Compound; Space group; System; Method; Remark; Result
Ga3AlP3As; Cm; -1.5% biaxial strain in the (001) plane; DFT-r2SCAN; -; hole mass (harmonic mean over directions) 0.239 m_e
indium gallium tungsten oxide (In3Ga3WO12); #146; -; DFT-PBE; -; hole mass (harmonic mean over directions) 4.394 m_e
Sc4In3N7; C2/m; -2% uniaxial strain along [010]; DFT-PBE; -; "hole mass (harmonic mean over directions) 0.490 m_e; energy relative to the unstrained cell 3.802 meV/atom; uniaxial stress, positive in tension -5.161 GPa"
yttrium scandium gallium nitride (YScGa6N8); #12; -; DFT-r2SCAN; doubtful: the gap is so narrow that the bands may be inverted; hole mass (harmonic mean over directions) 0.333 m_e
indium gallium aluminum selenide (In2GaAlSe6); #8; -; DFT-PBE; -; hole mass (harmonic mean over directions) 0.689 m_e
Zn6SSe3Te2; #156; -; GLLB-SC; -; hole mass (harmonic mean over directions) 0.267 m_e
lithium indium oxide (LiInO2); #141; (001) in-plane biaxial strain of +2.4%, no out-of-plane cell relaxation; RPBE; doubtful; hole mass (harmonic mean over directions) 1.811 m_e
LiSbSe2; #166; -; DFT-PBE; -; hole mass (harmonic mean over directions) 0.703 m_e
ferroelectric LiNbO3; -; [1-100] axis strained by +1%, remaining dimensions unchanged; DFT-PBE; -; "hole mass (harmonic mean over directions) 2.067 m_e; energy relative to the unstrained cell 0.432 meV/atom; uniaxial stress, positive in tension 1.778 GPa"
indium gallium oxide (InGaO3); #148; (0001) in-plane biaxial strain of +2.4%, no out-of-plane cell relaxation; DFT-PBE; -; hole mass (harmonic mean over directions) 2.457 m_e
silver tin phosphide (Ag3SnP7); #11; ε_biax = +2% in the (001) plane; DFT-r2SCAN; -; "hole mass (harmonic mean over directions) 0.619 m_e; energy relative to the unstrained cell 7.477 meV/atom; mean in-plane stress, positive in tension 2.926 GPa"
Rb2HgF4; I4/mmm; at 2 GPa; DFT-PBEsol; -; hole mass (harmonic mean over directions) 0.801 m_e